Bromine on the tellurium site (next to 2 Mo and 1 W) in a sheet of tungsten molybdenum telluride (WMoTe₄) (6.25% Br doping) was studied in DFT (PBEsol), where its vacuum work function equals 3.67 eV.

A 2D form of Ge1 Sb4 Se8 Sn1 was studied in DFT-LDA (remark: doubtful), where its vacuum work function equals 5.20 eV.